{"formula": "La4GaTe2Se", "sg": "P2/m", "xc": "r²SCAN+rVV10", "number of 5d electrons per lanthanum atom in filled states": 2.1, "mean energy of the filled lanthanum 5d states measured from the Fermi level [eV]": -2.53, "number of 4f electrons per lanthanum atom in filled states": 0.1, "mean energy of the filled lanthanum 4f states measured from the Fermi level [eV]": -2.05, "number of 4s electrons per gallium atom in filled states": 1.2, "mean energy of the filled gallium 4s states measured from the Fermi level [eV]": -5.55}
{"formula": "RhPt3Ga", "sg": "Cmcm", "xc": "r2SCAN", "number of 4p electrons per gallium atom in filled states": 2.2, "mean energy of the filled gallium 4p states measured from the Fermi level [eV]": -4.79}
{"formula": "K2PtS15", "sg": "Cc", "xc": "r²SCAN+rVV10", "number of 3p electrons per potassium atom in filled states": 6.0, "centre of gravity of the occupied K 3p states with respect to the top of the valence band [eV]": -13.55, "number of 5d electrons per platinum atom in filled states": 8.5, "centre of gravity of the occupied Pt 5d states with respect to the top of the valence band [eV]": -3.54, "number of 3p electrons per sulfur atom in filled states": 4.2, "centre of gravity of the occupied S 3p states with respect to the top of the valence band [eV]": -3.36}
{"formula": "C14H14Cl2Zr", "sg": "C2/c", "xc": "r²SCAN+rVV10", "number of 4d electrons per zirconium atom in filled states": 2.4, "number of 2p electrons per carbon atom in filled states": 3.1, "number of 1s electrons per hydrogen atom in filled states": 0.7, "centre of gravity of the occupied H 1s states with respect to the top of the valence band [eV]": -6.10, "number of 3p electrons per chlorine atom in filled states": 5.5, "centre of gravity of the occupied Cl 3p states with respect to the top of the valence band [eV]": -2.62}
{"formula": "Ge3Se4", "sg": "C2/m", "xc": "r2SCAN", "number of 4s electrons per germanium atom in filled states": 1.7, "mean energy of the filled germanium 4s states measured from the Fermi level [eV]": -7.57, "number of 4p electrons per germanium atom in filled states": 2.1, "number of 4p electrons per selenium atom in filled states": 4.3, "mean energy of the filled selenium 4p states measured from the Fermi level [eV]": -3.14}
{"formula": "NiRh4Pt3", "sg": "I4/mmm", "xc": "r2SCAN", "number of 3d electrons per nickel atom in filled states": 8.7, "mean energy of the filled nickel 3d states measured from the Fermi level [eV]": -2.31, "number of 4d electrons per rhodium atom in filled states": 8.2, "mean energy of the filled rhodium 4d states measured from the Fermi level [eV]": -2.83, "number of 5d electrons per platinum atom in filled states": 8.8, "mean energy of the filled platinum 5d states measured from the Fermi level [eV]": -3.87}
{"formula": "Nb2InC", "sg": "R3m", "xc": "r2SCAN", "number of 4d electrons per niobium atom in filled states": 4.1, "mean energy of the filled niobium 4d states measured from the Fermi level [eV]": -3.07, "number of 5s electrons per indium atom in filled states": 1.1, "mean energy of the filled indium 5s states measured from the Fermi level [eV]": -5.96, "number of 5p electrons per indium atom in filled states": 2.1, "mean energy of the filled indium 5p states measured from the Fermi level [eV]": -3.29}
{"formula": "SrMgSnCl6", "sg": "P4_2nm", "xc": "r²SCAN+rVV10", "number of 5s electrons per tin atom in filled states": 2.0, "centre of gravity of the occupied Sn 5s states with respect to the top of the valence band [eV]": -4.30, "number of 5p electrons per tin atom in filled states": 1.3, "number of 3p electrons per chlorine atom in filled states": 5.7, "centre of gravity of the occupied Cl 3p states with respect to the top of the valence band [eV]": -2.42}